Computed values

AlGa4InSb6 (P3m1) by r2SCAN => formation energy -0.2 eV/atom
K2MgCaI6 (Pm) by rVV10 => lowest optical phonon at the zone centre (negative if imaginary) 26.06 cm⁻¹
YbNi4Zn (F-43m), on the lattice of YbNi4Au by r2SCAN (remark: doubtful; 4f moments left out) => net magnetic moment 0.2 μB/atom
Nb2Mg3O8 (C2/m), under uniaxial strain of -3% in the [001] direction by MACE-MPA-0 (machine-learned potential) => energy relative to the unstrained cell 5.090 meV/atom, uniaxial stress, positive in tension -4.349 GPa
CsCu2BiCl6 (R-3), at 1 GPa by r2SCAN => change in volume -5.155 %
ordered FrNaTe0.25Se0.75 (I4mm) by TASK => hole mass (harmonic mean over directions) 1.305 m_e
MoCr7 (I4/mmm), +1% biaxial strain in the (001) plane by r2SCAN (remark: without LO-TO splitting) => highest zone-center phonon frequency 339 cm-1
Re3Se4Te2 (P-3m1) by PBEsol (remark: doubtful: it includes the strain energy of another functional's geometry) => formation energy 0.2 eV/atom